Simulation summary

perovskite BaTiO3:Ca,Hf (2 Ca_Ba + 2 Hf_Ti per 8 f.u.), single SQS, zero stress, space group Cm by r2SCAN+rVV10 (remark: not checked against measurements) -> O character of the VBM 0.99, CBM Ti fraction 0.84, CBM Hf fraction 0.08, CBM O fraction 0.05
non-crystalline In–Ga–Zn oxide with [In]:[Ga]:[Zn] = 4:1:1, In atom (with a share of the trapped electrons; neighbours O at 2.05, 2.09, 2.41 and 2.50 Å; nearest metal In at 2.86 Å; 4.44 Å from the defect) at interstitial H (charge -1; as a hydroxyl; nearest metals Zn at 2.4 Å, In at 2.6 Å, In at 2.7 Å, In at 3.0 Å and In at 3.3 Å) by HSE06 on r2SCAN geometries (remark: such values missed their lab check, which had only other elements; a learned potential made the glass; metals trap two of the electrons, and in HSE06 such forms are almost never as stable as charge +1; includes a lasting rearrangement of the glass; the sign means little, as η is near 1) -> C_Q (e²qQ/h) of ¹¹⁵In -410 MHz, electric-field-gradient (EFG) asymmetry η 0.99
the reaction HfCp(NH)* → Hf(NH)* + (Cp)* on Hf/N-terminated HfN(100) by RPBE//rev-vdW-DF2 (remark: this method puts whole depositions too far uphill) -> ΔE_rxn (species adsorbed separately) 1.30 eV
BN in F-43m, recoiling B atom, bonded to 4 N, 184-atom cell at 0 K, kicked about 3° off [110], 38° from pointing at a bonded neighbour, on a line that passes 0.1 Å from the B atom 2.5 Å ahead by r2SCAN molecular dynamics -> maximum displacement of the primary knock-on atom after a recoil of 11.9 eV 1.16 angstrom, maximum displacement of the primary knock-on atom after a recoil of 14.3 eV 1.34 angstrom, maximum displacement of the primary knock-on atom after a recoil of 17.2 eV 1.55 angstrom, maximum displacement of the primary knock-on atom after a recoil of 20.6 eV 1.83 angstrom, maximum displacement of the primary knock-on atom after a recoil of 24.8 eV 2.37 angstrom, maximum displacement of the primary knock-on atom after a recoil of 27.1 eV 3.21 angstrom
amorphous GaZnO_x (Ga/Zn = 5/1), O atom (neighbours Ga at 1.86 Å (which has 4 O), Ga at 1.90 Å (3 O), Ga at 1.92 Å (5 O); 3.07 Å from the defect) at an O vacancy holding one H (charge 0; as H on metal; the missing O was bonded to 3 Ga and 1 Zn; nearest metals Ga at 1.6 Å, Ga at 1.9 Å, Ga at 2.0 Å, Zn at 2.6 Å and Ga at 3.5 Å) by LAK on r2SCAN geometries (remark: not checked against measurements; a learned potential made the glass; this form is never the stable one in HSE06) -> ¹⁷O isotropic hyperfine coupling constant -62.5 MHz, ¹⁷O hyperfine principal value (smallest in magnitude) -48.2 MHz, ¹⁷O hyperfine coupling A_yy (intermediate-magnitude principal value) -48.9 MHz, ¹⁷O HFC tensor principal value of greatest magnitude -90.3 MHz
gaseous Al(O)Me, name: methyloxoaluminium by G0W0@ωB97X-D3(BJ)//ωB97X-D3(BJ) (remark: not checked against measurements) -> electron binding energy of occupied level 2, numbered downward from the highest with degenerate levels taken together 10.6 eV, electron binding energy of occupied level 3, numbered downward from the highest with degenerate levels taken together 13.5 eV, electron binding energy of occupied level 4, numbered downward from the highest with degenerate levels taken together 15.5 eV, electron binding energy of occupied level 5, numbered downward from the highest with degenerate levels taken together 23.6 eV, electron binding energy of occupied level 6, numbered downward from the highest with degenerate levels taken together 26.1 eV
reaction Al(C2H5)2(acac)* → Al(C2H5)2* + acac* on Al/Cu-terminated η2-CuAl(001) (axes b < c < a), acac: acetylacetonate by rev-vdW-DF2 (remark: this method puts whole depositions too far uphill) -> ΔE_rxn (species adsorbed separately) 0.85 eV
clean InP(001)-2×4 reconstruction with mixed dimers, reaction Sb2(g) → Sb2* (adsorption of a growth species), simulation box cross-sectional area: 2.77 nm2 by HSE06-D3(BJ)//r2SCAN+rVV10 (remark: a bond of the slab itself opens; its k-points omit Γ, so the gap may be too wide) -> theoretical surface-state-inclusive gap of the thin slab before adsorption 1.68 eV, E_HOMO (vs. vacuum) of the slab before adsorption -4.76 eV, slab LUMO energy before adsorption, vacuum-referenced -3.08 eV, theoretical band gap of the slab model with the adsorbed molecule 1.42 eV, E_HOMO of the slab after adsorption, referenced to the vacuum level -4.68 eV, vacuum-aligned LUMO of the slab after adsorption -3.25 eV
Sn-O bond breaking by H2O in the water-solvated Sn(OH)3-OSn(OH)3 cluster model of SnO2, microsolvated by 6 additional waters, hydrolysis in pure water by ωB97M-V/SMD//B3LYP-D4 (remark: this method missed its lab check; includes the metal's uptake of water; the metal may hold too few waters; forms with a further bridge, which can be much lower, were left out) -> electronic activation energy ΔE‡ for breaking the Sn–O bond, referenced to infinitely separated reactants -147.6 kJ mol⁻¹, electronic energy of the product complex relative to the isolated reactants -160.9 kJ mol⁻¹
reaction H2* + Br* → HBr* + H* on Al-terminated D023-ZrAl3(110) by optB88-vdW//rev-vdW-DF2 (remark: not checked against measurements) -> ΔE_rxn (species adsorbed separately) 1.45 eV
non-crystalline In–Ga–Zn oxide with [In]:[Ga]:[Zn] = 2:3:1, O atom (bonded to 1 In and 2 Ga; 3.11 Å from the defect) at an O vacancy (charge 0; the missing O was bonded to 2 In and 2 Ga; nearest metals Ga at 1.7 Å, In at 1.9 Å, Ga at 2.6 Å, In at 2.7 Å and Ga at 3.6 Å) by r2SCAN (remark: not checked against measurements; a learned potential made the glass; with the core hole its sign may differ) -> initial-state O 1s core-level binding energy shift relative to the O average in the defect-free film -0.27 eV, initial-state chemical shift of the O 1s XPS binding energy from the same atom's defect-free value -0.15 eV
HfO2 in Pca21, Al on Hf's site next to Y on Hf's site, charge -1, spin 1/2, about C1 symmetry, nucleus: Hf with 7 O at 2.06 to 2.22 Å, 3.58 Å from the atom with the most spin by HSE06 (remark: this charge is never the stable one; the electron may be partly the host's own; the isotropic part lacks core polarization) -> isotropic component of the ¹⁷⁷Hf hyperfine tensor -8.67 MHz, ¹⁷⁷Hf dipolar HFC A_dip (A∥ = A_iso + 2A_dip) 0.26 MHz
corundum (Al2O3), Cr replacing Al (CrAl), charge -2, spin 5/2, about C3 symmetry, nucleus: O with 3 Al at 1.78 to 1.87 Å, 2.5 Å from the atom with the most spin, mean of 3 alike by HSE06 -> isotropic part of the ¹⁷O hyperfine tensor -9.07 MHz, axial component of the ¹⁷O hyperfine tensor, (A∥ − A_iso)/2 -1.12 MHz, ¹⁷O quadrupole coupling constant 3.10 MHz, EFG asymmetry (V_xx − V_yy)/V_zz 0.59, Voronoi atomic spin population ρ 0.047 electrons, l = 0 projected spin population in the atom's PAW sphere 0.005 electrons
rutile SnO2 in P4_2/mnm, No. 136, Be replacing Sn (BeSn), charge state -2, off-center Be, free-carrier scattering neglected, defect concentration 1×10²⁰ cm⁻³ by PBEsol (partly with r2SCAN force constants) + T-matrix and Boltzmann transport (remark: the same calculation in r2SCAN missed its lab check on dopants that give free carriers) -> mean inverse phonon lifetime at 1.5 THz from the defect mass difference alone 0.69 ns⁻¹, mean inverse phonon lifetime at 2 THz from the defect mass difference alone 2.2 ns⁻¹, mean inverse phonon lifetime at 3 THz from the defect mass difference alone 12 ns⁻¹, mean inverse phonon lifetime at 4 THz from the defect mass difference alone 37 ns⁻¹, mean inverse phonon lifetime at 6 THz from the defect mass difference alone 53 ns⁻¹, mean inverse phonon lifetime at 8 THz from the defect mass difference alone 59 ns⁻¹
interstitially incorporated Ni in amorphous MgAl2O4, most stable site in each amorphous cell, cell-averaged by HSE06 on r2SCAN geometries (remark: not checked against measurements; a learned potential made the glass; charge or spin leaves the guest in some cells; inside a band) -> charge-state transition level (+2/+3) referenced to the VBM -0.01 eV
rock salt Al0.75Sc0.25N with P on 4.17% of the anion sites, stress-free, one quasi-random Al36Sc12P2N46 cell by HSE06 on r2SCAN+rVV10 geometries (remark: not checked against measurements) -> valence-band maximum relative to that of the wurtzite phase, aligned at the anions 1.51 eV, ΔE_c relative to wurtzite (anion-aligned) -0.28 eV
clean tungsten (110) surface, reaction NMe2* + H* → HNMe2 (ligand's removal by adsorbed hydrogen; following HNMe2 → NMe2* + H*), slab model with a 1.13 nm² lateral cell by RPBE//r2SCAN+rVV10 (remark: not checked against measurements; its electronic state is in doubt) -> ΔE_rxn (adsorbed products, before desorption) 0.50 eV, desorption energy of the gas-phase product 0.54 eV
hydroxylated α-cristobalite SiO2(101) (single silanols, 4.9 OH/nm²), band of the O-H stretch of weakly hydrogen-bonded OH bonded to Si (the higher in wavenumber of 2 such; one mode per cell) at the reacting site before the step O-Hf(C5H5)2Cl* + H2O → O-Hf(C5H5)2(OH)* + HCl (earlier: HfCp2Cl2 binds at O-H and loses Cl as HCl), computational cell 1.6 nm² in area by r2SCAN+rVV10 (remark: not checked against measurements) -> per-cell infrared absorption intensity for light polarized normal to the surface 6.3 km/mol
non-crystalline In–Ga–Zn oxide with [In]:[Ga]:[Zn] = 2:1:1, Ga atom (bonded to 4 O; to 5 O without the defect; 2.50 Å from the defect) at an O vacancy (charge +2; the missing O was bonded to 2 In and 1 Ga; nearest metals In at 2.0 Å, In at 2.3 Å, Ga at 2.5 Å, In at 3.1 Å and In at 3.4 Å) by r2SCAN (remark: not checked against measurements; a learned potential made the glass; includes a lasting rearrangement of the glass; without the cell's charged background, about 0.2 eV higher per unit of positive charge; with the core hole its sign may differ) -> initial-state Ga 1s core-level binding energy shift relative to the Ga average in the defect-free film 0.79 eV, initial-state chemical shift of the Ga 1s XPS binding energy from the same atom's defect-free value 0.36 eV
one argon atom introduced into the amorphous Ta4N5 structure, in one cell, at the most stable site, with nearby atoms Ta 2.57, N 2.67, N 2.90, N 2.92, N 2.93, Ta 2.94, Ta 3.15, Ta 3.21, Ta 3.23 Å away by r2SCAN (remark: a most stable site has a host atom moved to another place, and a lower one may have been missed; a learned potential made the glass) -> Ar net atomic charge (Bader partitioning) -0.09 e, estimated argon partial volume v_Ar 14.0 Å³, max. host atom displacement (Ta moves most) 4.52 angstrom
gaseous SbHMe2, name: hydridodimethylantimony by binary-encounter-Bethe (BEB) theory on Hartree-Fock orbitals with an ωB97M-V threshold (remark: this method missed its lab check) -> peak value of the total electron ionisation cross-section Q_ion 11.1 Å²
gas-phase dissociation HfCpBr2 → HfBr2 + Cp by CCSD(T)//ωB97X-D3(BJ) (remark: not checked against measurements) -> BDE(0 K) 4.70 eV
aqueous Zr(OH)2F-OZr(OH)3 + OH⁻ reaction (Zr–O cleavage, ZrO2 cluster model), microsolvated by 3 additional H2O, c(etchant) = 1 mol/L, bond hydrolysis by ωB97M-V/C-PCM//B3LYP-D4 (remark: this method missed its lab check; the metal has fewer neighbors than in many solids, so may react far more easily than its film; the metal may hold too few waters; ωB97M-V's barriers on metals are below measured ones; forms with a further bridge, which can be much lower, were left out) -> effective activation Gibbs energy at 25 °C (maximum rise above the lowest preceding minimum, reactants included) 58.8 kJ mol⁻¹, log10 of the Eyring rate constant per bond (s⁻¹) at 25 °C and 1 M etchant 2.5
SrZrO3 perovskite with combined La_Sr and K_Sr substitution (1 and 1 per 8 f.u.), cell relaxed to zero stress, most favorable configuration found, in space group Pm, pseudocubic coordinate system with a ≤ b ≤ c by LDA (remark: not checked against measurements; the cell is polar, so this may be a frozen ferroelectric's response; includes local shifts around the defects) -> ionic contribution to the polarization based on formal charges 5.1 μC cm⁻²
amorphous GaZnO_x (Ga/Zn = 2/1), Ga atom (with a share of the trapped electrons; neighbours O at 1.90, 1.90 and 1.92 Å; nearest metal Ga at 2.46 Å; 3.9 Å from the defect) at an O vacancy holding one H (charge -1; as H on metal; the missing O was bonded to 2 Ga and 1 Zn; nearest metals Ga at 1.6 Å, Zn at 1.8 Å, Ga at 3.1 Å, Zn at 3.4 Å and Ga at 3.5 Å) by r2SCAN (remark: such values missed their lab check; a learned potential made the glass; metals trap two of the electrons) -> C_Q(⁷¹Ga) 18.5 MHz, electric-field-gradient (EFG) asymmetry η 0.77
Si-O bond breaking by H2O in the water-solvated Si(OH)F2-OSiH3 cluster model of SiO2, 1 extra explicit H2O, pure water, associative mechanism by LC-ωPBE-D3(BJ)/SMD//B3LYP-D4 (remark: this method missed its lab check; the change with temperature is unreliable) -> decadic logarithm of the Eyring–Polanyi rate per bond in s⁻¹ at 80 °C in neat water 1.9, decadic logarithm of the Eyring–Polanyi rate per bond in s⁻¹ at 160 °C in neat water 2.5
Ge on Ta's site in amorphous TaB2, mean over sites by r2SCAN (remark: not checked against measurements; a learned potential made the glass; only 2 sites gave a value; sites were chosen for an easy hop of the host's atom) -> solute–vacancy binding energy for an adjacent Ta vacancy (positive = attraction) 0.38 eV
Fe_n cluster (n = 2) adsorbed on a 1T-phase SnS2 monolayer, lowest-energy configuration found, surface reaction allowed by rev-vdW-DF2 (remark: the same calculation in r2SCAN+rVV10 missed its lab check; an atom lies within the surface; it reacts with the surface, and a lower structure may well be missing; its magnetic state differs between methods) -> energy per atom to break the cluster up completely into isolated adatoms on the surface 0.08 eV, E_f/atom, referenced to the bulk metal 0.80 eV, mean adsorption energy per atom relative to free atoms (positive = exothermic) 4.24 eV
P-doped wurtzite AlN (8.33% anion substitution), free of stress, Al48P4N44 per cell, coherent 180° polarization switching through the hexagonal layered form by HSE06 on r2SCAN+rVV10 geometries (remark: not checked against measurements) -> polarisation switching barrier 357.3 meV per formula unit
NiF2(110), top Ni atom (originally bonded to 5 F) carrying 1 I (the surface has 1 F fewer), periodic surface cell, 1.20 nm² in area by r2SCAN+rVV10 -> Bader charge q of the nickel atom 1.39 e, Ni atom outward displacement 0.03 angstrom, shortest bond length between the Ni atom and the surface 1.99 angstrom, no. of Ni-surface bonds left 5
interstitial H defect in the near-interface region of model 3 of the SiO2/Si(001) stack, within amorphous SiO2, 1.3 Å off interface 1, attached to 1 Si in charge state q = +1, to 1 Si in charge state q = -1 by HSE06 (remark: one site in one model; shallow levels aren't counted) -> thermodynamically stable charge state across the entire band gap of Si 1 e
gas-phase ion-pair formation e⁻ + GeMe3(O2CH) → GeMe2(O2CH)⁺ + CH3⁻ + e⁻ by CCSD(T)//ωB97X-D3(BJ) (remark: not checked against measurements) -> thermochemical reaction threshold ΔE(0 K) 9.53 eV